Calculated properties

| Compound | Symmetry | System | Method | Calculated lowest direct bandgap [eV] |
|---|---|---|---|---|
| LiRhS2 | P-3m1 | +1.5% shear strain between [0001] and [1-100] | hybrid DFT (HSE06) | 2.143 |